[SevenNet-l3i5 (machine-learned potential)] Al₂CoRu (space group P4/mmm), (110) slab, thickness t = 8.2 Å: surface energy = 2.0 J/m²
[optB86b-vdW] 2H-SnS2 (space group P-3m1), sheet, 1 layer: hole mass (harmonic mean over directions) = 0.460 m_e
[DFT (LDA)] cobalt (space group Fm3̄m), (111) slab, thickness t = 4.0 Å (remark: doubtful: it includes the strain energy of another functional's geometry): surface energy = 2.6 J/m² [measured: Co (Fm-3m): mean surface energy 1.95 J/m² (solid-vapour, near melting point)]
[DFT-PBE] copper iron tin sulfide (space group Fmm2), Bi atom occupying a Sn lattice site (BiSn), substituted fraction x = 1/4: theoretical gap between filled and empty levels = 0.000 eV
[PET-MAD-S 1.6 (machine-learned potential)] ZnCd₂MgS₄ (space group P3m1): volume = 23 Å³ per atom
[DFT-PBEsol] Al₄Ga₄P₃As₅ (space group Pm), neutral Ga vacancy (VGa) (site 4 of 4), relative to the pure elements, supercell of 32 atoms (remark: doubtful): defect formation energy = 3.8 eV
[DFT-r2SCAN] TiAl2 (space group I41/amd), (001) surface, 12.1 Å film: density of states within about 0.2 eV of the Fermi level = 0.438 states/eV per atom
[DFT-PBEsol] Zr₂LaNaO₆ (space group Imm2), neutral antisite La on the Na sublattice (LaNa), relative to the pure elements, supercell of 40 atoms: defect formation energy = -0.6 eV